DFT results

tetragonal Al6CoSr (space group P4/mmm, #123) by HSE06 hybrid DFT → calculated band gap 0.00 eV